First-principles data

Crystal	Space group	Method	V/N [Å^3/atom]
Sr2GdIrO6	R-3, rhombohedral	PBE+U	14.4